- ordered Ta₀.₅Nb₀.₅P (Imm2, orthorhombic), Pᵢ⁰, vs. pure elements, 32 atoms/cell: PET-OMAD-S (machine-learned potential) formation energy E_f 3.03 eV
- orthorhombic WP, Va_W⁰, 32-atom cell, P-rich growth conditions: r2SCAN (remark: doubtful: it includes the strain energy of another functional's geometry) formation energy E_f 0.23 eV
- Sc₂Te₃ (R3̄m, rhombohedral), Va_Te⁰ (3-fold site), 35-atom cell, Te-rich growth conditions: LDA (remark: doubtful: it includes the strain energy of another functional's geometry) formation energy E_f 3.03 eV
- W2Ni3Si (P63/mmc), neutral Ni vacancy, 36-atom cell, from the pure elements: PBE formation energy E_f 1.80 eV
- ScSb₃Se₂Te₄, Te_Se⁰ (3-fold site) in a sheet, vs. pure elements, 20 atoms/cell: revPBE (remark: doubtful: it includes the strain energy of another functional's geometry) formation energy E_f 0.57 eV
- Al4PAs3 (Pmm2), neutral P-on-Al antisite (next to 4 As), 32-atom cell, from the pure elements: r2SCAN (remark: doubtful: it includes the strain energy of another functional's geometry) formation energy E_f 3.16 eV
- Ge₃N₄ (P31c, trigonal), Va_Ge⁰ (site 1 of 2), 28-atom cell, N-rich growth conditions: PBEsol formation energy E_f 9.21 eV
- defect chalcopyrite ZnGa₂S₄ (I4̄, tetragonal), Va_S⁰, vs. pure elements, 35 atoms/cell: r²SCAN+rVV10 (remark: doubtful: it includes the strain energy of another functional's geometry) formation energy E_f 3.17 eV
- ordered PbS₀.₅Te₀.₅ (R3̄m, rhombohedral), Liᵢ⁰, vs. pure elements, 28 atoms/cell: PBEsol formation energy E_f -0.34 eV
- B2 CsCl, Fᵢ⁰, 32-atom cell, Cl-rich growth conditions: SevenNet-l3i5 (machine-learned potential) formation energy E_f -1.14 eV
- WTaS₃Se (P3m1, trigonal), Va_S⁰ (site 2 of 6), vs. pure elements, 36 atoms/cell: r²SCAN+D3(BJ) formation energy E_f 3.99 eV
- C15 YRh₂, Va_Rh⁰, 24-atom cell, Rh-rich growth conditions: PW91 (remark: doubtful: it includes the strain energy of another functional's geometry) formation energy E_f 2.21 eV
- Ni2GeSi (Pmm2), neutral H interstitial, 32-atom cell, from the pure elements: PBE formation energy E_f 0.50 eV
- Na₃OCl (Pm3̄m, cubic), Va_O⁰, vs. pure elements, 40 atoms/cell: RPBE+D3 (remark: doubtful: it includes the strain energy of another functional's geometry) formation energy E_f 5.06 eV
- ScRuFe2O6 (R3), neutral Fe-on-Sc antisite, 40-atom cell, from the pure elements: PBE (remark: doubtful) formation energy E_f 5.36 eV
- Ga₂AlAs₃ (P1, triclinic), As_Al⁰ (site 2 of 2), vs. pure elements, 24 atoms/cell: MACE-MPA-0 (machine-learned potential) formation energy E_f 1.87 eV